Be4Ir9La2Pb2 [P6/mmm, no. 191] / DFT (r2SCAN) / ρ_calc 13.68 g/cm3 / energy above the convex hull of competing phases 196 meV per atom / cohesive energy of the solid 5.81 eV/atom / total DOS at the Fermi energy 0.48 per eV per atom
Ca5Sb2Si [P-3m1, no. 164] / hybrid DFT (HSE06) / calculated Eg (direct) 1.29 eV
U2OsC2 [I4/mmm] / DFT (PBE) / V/N 15 Å3/atom
F3NbTl [Pm-3m, no. 221] / DFT (r2SCAN) / ρ_calc 7.03 g/cm3 / cohesive energy of the solid 4.40 eV/atom / total DOS at the Fermi energy 0.40 per eV per atom
CoLiO4Sb [P31m, no. 157] / r2SCAN+U / spin-spiral energy gain over the lowest collinear state 0.0 meV per magnetic atom / spin-spiral twist rate q 0 ° per nm / canting angle from collinear alignment of the spin spiral's closest spins that rotate relative to each other 0.00 °
Cu2Sb-type MnSbZn / DFT (PBE) / largest local moment 2.58 μ_B / magnetization 0.54 T / magnitude of the spin polarization at the Fermi level 43 % / energy of the lowest non-ferromagnetic order relative to the ferromagnetic state 2 meV per magnetic atom
ScNbCo2Sb2 [I-42d] / DFT (PBE) / ΔHf -0.6 eV/atom
Li2O2Zn [P222, no. 16] / DFT (r2SCAN) / V/N 10 Å3/atom
AlF6In2Na [Fm-3m, no. 225] / DFT (PBE) / ρ_calc 4.32 g/cm3 / energy above the convex hull of competing phases 16 meV per atom / cohesive energy of the solid 4.25 eV/atom
K2NaFeO2 [P4/nmm] / DFT (r2SCAN) / V/N 20 Å3/atom
RbMn3CrO8 [P-3m1] / r2SCAN+rVV10 / ΔHf -2.2 eV/atom
As2PU3 [P-3m1, no. 164] / DFT (r2SCAN) / ΔHf -1.2 eV/atom